Calculated properties

1. reidite (ZrSiO4) (I41/a), (101) surface, 12.9 Å film: PBEsol average distance from each atom to its closest neighbor 1.723 Å, z_max − z_min of the slab's atomic positions 12.24 Å, shortest interatomic distance d_min 1.607 Å
2. scandium tantalate (I-4m2, no. 119): PBEsol hole effective mass (harmonic mean over directions) 1.735 m₀, Hill-averaged shear modulus GH 55.40 GPa, Young's modulus (Voigt–Reuss–Hill average) 150.5 GPa, elastic tensor component C11 399.3 GPa, elastic tensor component C12 102.1 GPa
3. KGaF4 (I-4m2), Zn substituting for Ga, 1 in 5: r2SCAN lattice constant a 7.411 Å, length of lattice vector c 3.435 Å, ⟨d⟩ from the doped site to its 4 NNs 1.827 Å, relative change in mean atomic volume 0.826 %
4. ordered Cd0.75Zn0.25S0.75Se0.25 (Pm, no. 6): PBEsol computed largest energy gap near the Fermi level 1.086 eV, computed gap between the highest occupied and lowest unoccupied levels 1.086 eV
5. ordered TiTa0.5Nb0.5O4 (Immm, no. 71): MS2 (remark: doubtful) average DOS within approximately ±0.4 eV of the Fermi level 0.383 states/eV per atom, spin polarisation of the electronic states near the Fermi level 52.61 %
6. MnP-type PdGe (Pnma), (010) surface, 5.3 Å film: PBE average DOS within approximately ±0.4 eV of the Fermi level 0.441 states/eV per atom
7. ordered ZnS0.5Se0.5 (P3m1, no. 156), (11-20) surface, 3.9 Å thick film: HSE06@PBE computed VBM–CBM gap 3.9 eV
8. MoSi4C5 (P3m1), neutral C vacancy (site 5 of 5), 40-atom cell: r2SCAN (remark: doubtful: the average over energy may be far from the value at the Fermi level itself, and can even change the other way) average DOS within approximately ±0.4 eV of the Fermi level 0.240 states/eV per atom
9. NiAs-type PtSn (P63/mmc), Ga substituting for Pt, 1 in 16: SevenNet-0 (machine-learned potential) substitution energy 0.8 eV
10. B20 PtAl (P213), neutral Pt vacancy, 32-atom cell: r2SCAN mean radial displacement of the defect's first coordination shell (positive outward) -0.034 Å, largest host-atom relaxation distance 0.095 Å
11. MnHg2S3 (I-4m2, no. 119), Se_S center (next to 2 Hg and 2 Mn), 1/12 substitution: PBE total spin moment ms of the cell 0.000 μ_B, maximum site-projected spin moment 4.122 μ_B
12. Ca2CuO3 (Immm), (001) surface, 18.1 Å film: LDA+U vacuum work function 3.3 eV
13. ordered CdS0.5Te0.5 (P3m1, no. 156): PET-OMat-S+D3(BJ) (machine-learned potential) volume per atom 30 Å³/atom
14. ScIn3O6 (R3, no. 146), Ti_Sc center, 1/4 substitution: LDA (remark: doubtful: it includes the strain energy of another functional's geometry) substitution energy 1.7 eV
15. zinc-blende GaBi (F-43m), S substituting for Bi, 1 in 16: PBEsol substitution energy -0.4 eV
16. Cd3Br5Cl (Cm): PBE+D3(BJ) CBM effective mass 0.29 m₀